According to DFT (PBEsol), TiRuIrAl (P4mm) (+2% [110] uniaxial strain) has a strain energy per atom of 5.075 meV atom⁻¹ and an axial stress under uniaxial loading (tensile positive) of 6.297 GPa. According to WC, MgSnN2 (magnesium tin nitride) (P3m1) ((11-20) plane strained biaxially by -1.6%) has a strain energy per atom of 4.631 meV atom⁻¹ and an average of the two in-plane principal stresses (tension taken as positive) of -3.214 GPa. At the DFT (PBE) level, Ga6PAs2Sb3 (Pm) (+0.75% [001] uniaxial strain) shows a strain energy per atom of 0.353 meV atom⁻¹ and an axial stress under uniaxial loading (tensile positive) of 0.660 GPa. At the PET-OMat-S (machine-learned potential) level, CuCoNi2Al4 (Pmmm) (-2% uniaxial strain along [010]) shows a strain energy per atom of 1.235 meV atom⁻¹ and an axial stress under uniaxial loading (tensile positive) of -1.724 GPa. At the bond-order (force field) level, ZnCdTe2 (R3m) (+1.5% biaxial strain in the (0001) plane) shows a strain energy per atom of 3.836 meV atom⁻¹ and an average of the two in-plane principal stresses (tension taken as positive) of 1.271 GPa. At the r²SCAN+rVV10 level, HfZrN (Cmmm) (-2.4% biaxial strain in the (100) plane) (remark: doubtful: it includes the strain energy of another functional's geometry) shows a strain energy per atom of 40.04 meV atom⁻¹. According to DFT (PBEsol), SrB6 (strontium boride) (Pm-3m) (-2.4% [110] uniaxial strain) has a strain energy per atom of 4.254 meV atom⁻¹ and an axial stress under uniaxial loading (tensile positive) of -5.397 GPa. According to PET-OMAD-S (machine-learned potential), YLuO3 (P3m1) ((0001) plane strained biaxially by +2.4%) has a strain energy per atom of 2.304 meV atom⁻¹ and an average of the two in-plane principal stresses (tension taken as positive) of 2.564 GPa. At the MACE-MPA-0 (machine-learned potential) level, HfVN2 (P4/mmm) (-2.4% [100] uniaxial strain) (remark: not the ground state) shows a strain energy per atom of 6.045 meV atom⁻¹ and an axial stress under uniaxial loading (tensile positive) of -7.796 GPa. According to MACE-MPA-0 (machine-learned potential), Al2PAs (R3m) (+1% biaxial strain in the (0001) plane) has a strain energy per atom of 2.416 meV atom⁻¹ and an average of the two in-plane principal stresses (tension taken as positive) of 1.746 GPa. At the PBE+D3(BJ) level, gamma-GaSe (R3m) (+3% biaxial strain in the (0001) plane) shows a strain energy per atom of 13.38 meV atom⁻¹ and an average of the two in-plane principal stresses (tension taken as positive) of 2.893 GPa. According to GFN1-xTB (tight binding), Bi3SbTe6 (R3m) ((0001) plane strained biaxially by -3%) has a strain energy per atom of 10.27 meV atom⁻¹ and an average of the two in-plane principal stresses (tension taken as positive) of -1.847 GPa. At the DFT (PBEsol) level, InAlAsSb (P3m1) ((10-10) plane strained biaxially by +1.5%) shows a strain energy per atom of 4.018 meV atom⁻¹ and an average of the two in-plane principal stresses (tension taken as positive) of 1.511 GPa. According to PET-OMat-S (machine-learned potential), Pb6S5Se (P-3m1) ((0001) plane strained biaxially by -2.4%) has a strain energy per atom of 6.529 meV atom⁻¹ and an average of the two in-plane principal stresses (tension taken as positive) of -1.636 GPa. At the PET-OMat-S (machine-learned potential) level, RbZrBr3 (P63/mmc) (+1.5% shear strain between [1-100] and [11-20]) shows a strain energy per atom of 0.141 meV atom⁻¹ and a shear stress τ of 0.090 GPa. At the Stillinger-Weber (force field) level, ZnSe (zinc monoselenide) ((111)-plane biaxial strain: +3%, cell clamped out of plane) shows a strain energy per atom of 19.44 meV atom⁻¹ and an average of the two in-plane principal stresses (tension taken as positive) of 4.517 GPa. According to DFT (PBEsol), ordered Mo0.25W0.75 (Fm-3m) ((001) plane strained biaxially by +1%) has a strain energy per atom of 4.776 meV atom⁻¹ and an average of the two in-plane principal stresses (tension taken as positive) of 5.546 GPa. According to DFT (PBE), CdHgSeTe (P3m1) ((0001)-plane biaxial strain: -3%, cell clamped out of plane) has a strain energy per atom of 18.03 meV atom⁻¹ and an average of the two in-plane principal stresses (tension taken as positive) of -2.970 GPa. At the DFT-LDA level, ZrMo2N3 (P6322) ((11-20)-plane biaxial strain: +2.4%, cell clamped out of plane) (remark: doubtful) shows a strain energy per atom of 28.46 meV atom⁻¹. According to PW91, WMoCuAl5 (P4/mmm) ((001) plane strained biaxially by -0.8%) has a strain energy per atom of 2.178 meV atom⁻¹ and an average of the two in-plane principal stresses (tension taken as positive) of -2.995 GPa. At the PET-OMAD-S (machine-learned potential) level, ScInAl2As4 (P3m1) (+1.5% biaxial strain in the (0001) plane) shows a strain energy per atom of 3.518 meV atom⁻¹ and an average of the two in-plane principal stresses (tension taken as positive) of 1.469 GPa. According to PET-OMAD-S (machine-learned potential), ordered In0.625Ga0.375Te (C2) ((100) plane strained biaxially by +1.6%) has a strain energy per atom of 2.592 meV atom⁻¹ and an average of the two in-plane principal stresses (tension taken as positive) of 0.837 GPa. At the PET-OMat-S (machine-learned potential) level, MnP-type NiSi (Pnma) (+1.12% shear strain between [100] and [010]) shows a strain energy per atom of 0.554 meV atom⁻¹ and a shear stress τ of 1.319 GPa. At the GFN1-xTB (tight binding) level, Ga5AlN6 (P3m1) ((0001) plane strained biaxially by -1.5%) shows a strain energy per atom of 3.971 meV atom⁻¹ and an average of the two in-plane principal stresses (tension taken as positive) of -3.380 GPa. According to DFT-LDA, ordered PbS0.5Se0.5 (P4/mmm) ((110) plane strained biaxially by +1.2%) has a strain energy per atom of 3.611 meV atom⁻¹ and an average of the two in-plane principal stresses (tension taken as positive) of 1.864 GPa. At the GFN1-xTB (tight binding) level, beta-trisilicon tetranitride (+4.5% [11-20] uniaxial strain) shows a strain energy per atom of 16.61 meV atom⁻¹ and an axial stress under uniaxial loading (tensile positive) of 10.68 GPa. At the SevenNet-l3i5+D3(BJ) (machine-learned potential) level, MgI2 (magnesium diiodide) (R-3m) ((0001) plane strained biaxially by -2.4%) shows a strain energy per atom of 7.400 meV atom⁻¹ and an average of the two in-plane principal stresses (tension taken as positive) of -1.528 GPa. According to DFT (PBEsol), Ge2SiN4 (Cc) ((001) plane strained biaxially by -0.75%) (remark: doubtful) has a strain energy per atom of 1.802 meV atom⁻¹. According to MACE-MPA-0+D3(BJ) (machine-learned potential), thortveitite-type In2Ge2O7 (C2/m) (+1.2% uniaxial strain along [001]) has a strain energy per atom of 0.763 meV atom⁻¹ and an axial stress under uniaxial loading (tensile positive) of 1.554 GPa. At the DFT (PBE) level, PbCdSeTe (R3m) (-1.5% biaxial strain in the (0001) plane, other dimensions held) shows a strain energy per atom of 4.874 meV atom⁻¹ and an average of the two in-plane principal stresses (tension taken as positive) of -1.741 GPa. At the PET-OMAD-S (machine-learned potential) level, HfZr2N3 (Cmcm) ((001) plane strained biaxially by -1%) shows a strain energy per atom of 4.714 meV atom⁻¹ and an average of the two in-plane principal stresses (tension taken as positive) of -6.650 GPa. At the MEAM (force field) level, MnCoNi (P3m1) ((0001)-plane biaxial strain: +3%, cell clamped out of plane) shows a strain energy per atom of 24.28 meV atom⁻¹ and an average of the two in-plane principal stresses (tension taken as positive) of 10.50 GPa.